DFT results

compound & case & functional & remark & result \\
\hline
RuO$_4$ + NH$_3$ → RuO$_2$(NH$_2$O)(OH) (addition, gas phase) & - & ωB97X-D3(BJ) & - & r(H···N) in the product (cleaved bond) 3.66 angstrom; Mayer bond order (MBO) of the cleaved H–N bond in the product 0.00; new H–O bond length in the product 0.97 angstrom; Mayer bond order of the new H-O bond in the product 0.95; new N–O bond length in the product 1.41 angstrom; Mayer bond order of the new N-O bond in the product 0.97 \\
gas-phase reaction NH3 + cyclo[NHSiH2NHSiH2] → NH2SiH2NHSiH2NH2 & second reactant: a molecular model of a silazane ring of two Si; surface modeled: silicon nitride & ωB97X-D3(BJ) & - & length of the first reactant's hydrogen–nitrogen bond undergoing reaction 1.01 angstrom; Mayer bond order (MBO) of the reactive H–N bond in the first reactant 1.00 \\
reactant complex of the gas-phase reaction Hf(N(CH3)2)4 + Si(OH)(NH2)3 → Hf(OSi(NH2)3)(N(CH3)2)3 + HN(CH3)2 & singlet; second reactant: a molecular model of a silanol on nitride; surface modeled: silicon nitride & ωB97X-D3(BJ) & - & distance between the H and N atoms that become bonded in the reaction 1.81 angstrom; bond order (Mayer) of the H–N bond formed on going from reactants to products 0.08 \\
gas-phase reaction HfI4 + cyclo[NHSiH2NHSiH2] → Hf(cyclo[NSiH2NHSiH2])I3 + HI & second reactant: a molecular model of a silazane ring of two Si; surface modeled: silicon nitride & ωB97X-D3(BJ) & a structure keeps a stray imaginary mode & length of the reacting H–N bond in the second reactant 1.00 angstrom; Mayer's bond order for the reacting hydrogen-nitrogen bond in the second-listed reactant 0.96 \\
the product complex of the gas-phase protolysis Ti(N(CH3)2)3Cp + HCl → Ti(N(CH3)2)2CpCl + HN(CH3)2 & singlet & ωB97X-D3(BJ) & - & distance between the H and N atoms that become bonded in the reaction 1.02 angstrom; bond order (Mayer) of the H–N bond formed on going from reactants to products 0.90 \\
the reactant complex of the gas-phase reaction Ru(tmm)(CO)2 + Si(NH2)(OSiH3)3 → RuH(NHSi(OSiH3)3)(tmm)(CO)2 & singlet; second reactant: a molecular model of an amino group on oxide; surface modeled: silicon oxynitride; tmm: trimethylenemethane & ωB97X-D3(BJ) & - & H-N bond length (bond that breaks during the reaction) 1.02 angstrom; Mayer bond order of the H–N bond broken in the reaction 0.91; distance between the Ru and H atoms that become bonded in the reaction 2.68 angstrom; bond order (Mayer) of the Ru–H bond formed on going from reactants to products 0.03; distance between the Ru and N atoms that become bonded in the reaction 2.23 angstrom; bond order (Mayer) of the Ru–N bond formed on going from reactants to products 0.36 \\
the gas-phase reaction Ru(cymene) + Si(NH2)4 → RuH(NHSi(NH2)3)(cymene) & second reactant: a molecular model of an amino group; surface modeled: silicon nitride; cymene: p-cymene & ωB97X-D3(BJ) & - & length of the reacting H–N bond in the second reactant 1.01 angstrom; Mayer's bond order for the reacting hydrogen-nitrogen bond in the second-listed reactant 0.95 \\
gas-phase reaction H2O + Si(NH2)(OSiH3)3 → NH3 + Si(OH)(OSiH3)3 & second reactant: a molecular model of an amino group on oxide; surface modeled: silicon oxynitride & ωB97X-D3(BJ) & - & distance between the newly bonded H and N atoms in the first product 1.01 angstrom; H–N Mayer bond order in the first product (new bond) 1.00; newly formed Si–O bond distance in product 2 1.63 angstrom; Mayer bond order of the second product's new silicon–oxygen bond 1.34; Hirshfeld charge of the reaction-site Si atom in the second product 0.61 e \\
an intermediate of the gas-phase reaction HN(CH3)2 + Si(OH)(OSiH3)3 → H2O + Si(OSiH3)3(N(CH3)2) & singlet, whose only reacting bonds are the old H-N and the new Si-N; second reactant: a molecular model of a lone silanol; surface modeled: silica & ωB97X-D3(BJ) & - & H-N bond length (bond that breaks during the reaction) 1.06 angstrom; Mayer bond order of the H–N bond broken in the reaction 0.79; Si-O bond length (bond that breaks during the reaction) 2.65 angstrom; Mayer bond order of the Si–O bond broken in the reaction 0.06; distance between the H and O atoms that become bonded in the reaction 1.62 angstrom; bond order (Mayer) of the H–O bond formed on going from reactants to products 0.20 \\
gas-phase transition state en route from RuOF$_4$ and NH$_3$ to the addition product Ru(NH$_2$)(OH)F$_4$ & singlet reaction channel & ωB97X-D3(BJ) & spin-contaminated & H···N separation in the bond undergoing cleavage 1.51 angstrom; bond order (Mayer) of the H–N bond undergoing cleavage 0.25; incipient Ru–N bond distance 2.03 angstrom; Mayer bond order of the developing ruthenium–nitrogen bond 0.88; incipient H–O bond distance 1.10 angstrom; Mayer bond order of the developing hydrogen–oxygen bond 0.66 \\
the gas-phase reaction Ru(chd)(CO)2 + cyclo[NHSiH2NHSiH2] → RuH(cyclo[NSiH2NHSiH2])(chd)(CO)2 & second reactant: a molecular model of a silazane ring of two Si; surface modeled: silicon nitride; chd: 1,3-cyclohexadiene & ωB97X-D3(BJ) & the path may end in a higher isomer of the product & r(H···N) in the product (cleaved bond) 3.67 angstrom; Mayer bond order (MBO) of the cleaved H–N bond in the product 0.00; new Ru–H bond length in the product 1.61 angstrom; Mayer bond order of the new Ru-H bond in the product 0.75; new Ru–N bond length in the product 2.12 angstrom; Mayer bond order of the new Ru-N bond in the product 0.64 \\
gas-phase reaction C6H5NH2 + cyclo[CH2SiH2CH2SiH2] → C6H5NHSiH2CH2SiH2CH3 & second reactant: a molecular model of a carbosilane ring of two Si; surface modeled: a low-k organosilicate & ωB97X-D3(BJ) & - & length of the first reactant's hydrogen–nitrogen bond undergoing reaction 1.01 angstrom; Mayer bond order (MBO) of the reactive H–N bond in the first reactant 0.98; length of the reacting Si–C bond in the second reactant 1.89 angstrom; Mayer's bond order for the reacting silicon-carbon bond in the second-listed reactant 1.03; Si Hirshfeld charge (reaction site, second reactant) 0.34 e \\
transition state of the gas-phase reaction Si(CH3)2(N(CH3)2)2 + SiF(OH)(OSiH3)2 → Si(CH3)2(N(CH3)2)(OSiF(OSiH3)2) + HN(CH3)2 & singlet path; second reactant: a molecular model of a silanol beside a fluoride; surface modeled: silica & ωB97X-D3(BJ) & - & incipient H–N bond distance 1.03 angstrom; Mayer bond order of the developing hydrogen–nitrogen bond 0.87 \\
gas-phase reaction Mo(MeCp)(CO)(NO) + Si(NH2)4 → MoH(NHSi(NH2)3)(MeCp)(CO)(NO) & second reactant: a molecular model of an amino group; surface modeled: silicon nitride & ωB97X-D3(BJ) & - & r(H···N) in the product (cleaved bond) 3.53 angstrom; Mayer bond order (MBO) of the cleaved H–N bond in the product 0.00; new Mo–H bond length in the product 1.69 angstrom; Mayer bond order of the new Mo-H bond in the product 0.77; new Mo–N bond length in the product 2.09 angstrom; Mayer bond order of the new Mo-N bond in the product 0.81 \\
MoOCl$_4$···NH$_3$ reactant complex on the gas-phase addition pathway to Mo(NH$_2$)(OH)Cl$_4$ & S = 0 & ωB97X-D3(BJ) & - & H-N bond length (bond that breaks during the reaction) 1.02 angstrom; Mayer bond order of the H–N bond broken in the reaction 0.95; distance between the Mo and N atoms that become bonded in the reaction 2.28 angstrom; bond order (Mayer) of the Mo–N bond formed on going from reactants to products 0.50; distance between the H and O atoms that become bonded in the reaction 2.62 angstrom; bond order (Mayer) of the H–O bond formed on going from reactants to products 0.00 \\
the transition state of the gas-phase addition MoO2Cl2 + NH3 → Mo(NH2O)(OH)Cl2 & triplet path & ωB97X-D3(BJ) & - & H···N separation in the bond undergoing cleavage 1.04 angstrom; bond order (Mayer) of the H–N bond undergoing cleavage 0.90; incipient H–O bond distance 1.71 angstrom; Mayer bond order of the developing hydrogen–oxygen bond 0.11; incipient N–O bond distance 1.64 angstrom; Mayer bond order of the developing nitrogen–oxygen bond 0.66 \\
an intermediate of the gas-phase protolysis Ti(N(CH3)2)3Cp + HCl → Ti(N(CH3)2)2CpCl + HN(CH3)2 & singlet, whose only reacting bonds are the old Ti-N and the new H-N, off the path & ωB97X-D3(BJ) & - & distance between the H and N atoms that become bonded in the reaction 1.07 angstrom; bond order (Mayer) of the H–N bond formed on going from reactants to products 0.75 \\
MoO$_2$Cl$_2$···N$_2$H$_4$ reactant complex on the gas-phase addition pathway to MoO(NH$_2$NH)(OH)Cl$_2$ & S = 0 & ωB97X-D3(BJ) & - & H-N bond length (bond that breaks during the reaction) 1.02 angstrom; Mayer bond order of the H–N bond broken in the reaction 0.98; distance between the Mo and N atoms that become bonded in the reaction 2.26 angstrom; bond order (Mayer) of the Mo–N bond formed on going from reactants to products 0.53; distance between the H and O atoms that become bonded in the reaction 2.53 angstrom; bond order (Mayer) of the H–O bond formed on going from reactants to products 0.00 \\
gas-phase reaction WF6 + cyclo[NHSiH2NHSiH2] → W(cyclo[NSiH2NHSiH2])F5 + HF & second reactant: a molecular model of a silazane ring of two Si; surface modeled: silicon nitride & ωB97X-D3(BJ) & a structure keeps a stray imaginary mode & length of the reacting H–N bond in the second reactant 1.00 angstrom; Mayer's bond order for the reacting hydrogen-nitrogen bond in the second-listed reactant 0.96 \\
transition state of the gas-phase reaction Ru(tmm)(CO)2 + Si(NH2)(OSiH3)3 → RuH(NHSi(OSiH3)3)(tmm)(CO)2 & triplet path; second reactant: a molecular model of an amino group on oxide; surface modeled: silicon oxynitride; tmm: trimethylenemethane & ωB97X-D3(BJ) & - & H···N separation in the bond undergoing cleavage 1.54 angstrom; bond order (Mayer) of the H–N bond undergoing cleavage 0.35; incipient Ru–H bond distance 1.66 angstrom; Mayer bond order of the developing ruthenium–hydrogen bond 0.55; incipient Ru–N bond distance 2.08 angstrom; Mayer bond order of the developing ruthenium–nitrogen bond 0.50 \\
the gas-phase reaction HN(CH3)2 + Si(OCH3)(OSiH3)3 → CH3OH + Si(OSiH3)3(N(CH3)2) & second reactant: a molecular model of a methoxy group; surface modeled: silica & ωB97X-D3(BJ) & - & length of the first reactant's hydrogen–nitrogen bond undergoing reaction 1.01 angstrom; Mayer bond order (MBO) of the reactive H–N bond in the first reactant 0.98; length of the reacting Si–O bond in the second reactant 1.62 angstrom; Mayer's bond order for the reacting silicon-oxygen bond in the second-listed reactant 1.24; Si Hirshfeld charge (reaction site, second reactant) 0.6 e \\
MoOCl$_3$ + NH$_3$ → Mo(NH$_2$)(OH)Cl$_3$ (addition, gas phase) & - & ωB97X-D3(BJ) & - & r(H···N) in the product (cleaved bond) 3.38 angstrom; Mayer bond order (MBO) of the cleaved H–N bond in the product 0.00; new Mo–N bond length in the product 1.88 angstrom; Mayer bond order of the new Mo-N bond in the product 1.35; new H–O bond length in the product 0.97 angstrom; Mayer bond order of the new H-O bond in the product 0.92 \\